Calculated properties

r²SCAN with HSE06's shift run on amorphous Hf–Si–O (28.3 at.% Hf, 5 at.% Si and 66.7 at.% O) (remark: a learned potential made the glass) finished: calculated Tauc gap = 5.69 eV, n at 633 nm = 1.984
r²SCAN with HSE06's shift run on amorphous Sb18Ge16Se55Te11 (remark: a learned potential made the glass; this method failed a lab check: Tauc gap, between like materials) finished: calculated Tauc gap = 1.44 eV
r²SCAN with HSE06's shift run on amorphous Si–Y–O–N (31.7 at.% Si, 10.6 at.% Y, 14.4 at.% O and 43.3 at.% N) (remark: a learned potential made the glass) finished: calculated Tauc gap = 4.26 eV, n at 633 nm = 2.037
r²SCAN with HSE06's shift run on amorphous GeAsSe (atomic ratio Ge:As:Se = 38:19:43) (remark: a learned potential made the glass; this method failed a lab check: Tauc gap, between like materials) finished: calculated Tauc gap = 0.960 eV